Simulation summary

At the rev-vdW-DF2 level, an ordered monolayer of the sulfonic acid C4H10O3S (R-SO3H → RSO3* + ½ H2, R = butyl) on Cu(111) (clean surface) (1-molecule cell, 3.64 molecules/nm²) (remark: this kind of calculation missed its lab check; such changes were mostly too negative) shows a work function shift ΔΦ on coating of -0.01 eV.
At the optB88-vdW//rev-vdW-DF2 level, the H-transfer step from adsorbed CH3C(CH3)OH to the Ir(111) surface, CH3C(CH3)OH* → CH3C(CH2)OH* + H* (remark: the same calculation in rev-vdW-DF2 missed its lab check) shows an activation energy from the adsorbed reactant of 0.57 eV.
According to r2SCAN meta-GGA, cubic SrIrP (space group P2_13) (cell and coordinates from the r²SCAN meta-GGA) has a ρ₀λ figure of merit in the constant-mean-free-path approximation of 38.0 ×10⁻¹⁶ Ω m².
According to DD-r²SCAN, a pair made of substitutional Zn and a monovacancy in c-Si (net magnetization 1 μB (q = -1), 2 μB (q = -2), metastable geometry for q = -2) (remark: it has rearranged away from the named sites; the spin is unsure) has a (1-/2-) CTL above the VBM of 0.83 eV and a (1-/2-) CTL below the CBM of 0.31 eV.